Calculated properties

Cu2TlAlSe3S (P1, No. 1)
functional: DFT-r2SCAN
average bond length from S to its 4 closest atoms: 2.364 Å